Computed values

DFT-r2SCAN gives the Sc-Zr-Ag compound ScZrAg₆ (C2/m, monoclinic) a per-atom electron population of the occupied Sc(3d) states of 1.8, a Sc 3d-band center vs. E_F (occupied states) of -2.13 eV, a per-atom electron population of the occupied Zr(4d) states of 3.2, a Zr 4d-band center vs. E_F (occupied states) of -2.20 eV, a per-atom electron population of the occupied Ag(4d) states of 9.8 and an Ag 4d-band center vs. E_F (occupied states) of -5.20 eV.
DFT-r2SCAN gives the Ti-Cr compound Ti₂Cr (Cmcm, orthorhombic) an electric field gradient V_zz at Cr of 0.74 ×10²¹ V/m², a η_Q(Cr) of 0.42, a magnitude of C_Q(Cr) of 2.69 MHz and a highest ν_NQR(Cr) of 1.38 MHz.